Calculated properties

* bare Mo(110) against amorphous Si$_{3}$N$_{4}$ having 4.3 NH$_{2}$ and 4.3 NH sites per nm², initial uptake of Mo(CO)6 after the inhibitor aniline (100 Pa; a full layer wherever it stays), 10 Pa precursor partial pressure: transition-state theory on rev-vdW-DF2//r²SCAN+rVV10 (no better than guessing on published processes) (remark: this method missed its lab check on sticking probabilities; first steps on ideal surfaces, not a film's selectivity; one patch of a glass that a learned potential made; the slab has a lower form; this approach missed its lab check on selectivity; uptake on Mo(110) may be too low) log10 of the uptake rate on Mo(110) over that on Si3N4 (150 °C) -6.0, log10 of the uptake rate on Mo(110) over that on Si3N4 (250 °C) -5.5, log10 of the uptake rate on Mo(110) over that on Si3N4 (350 °C) -5.3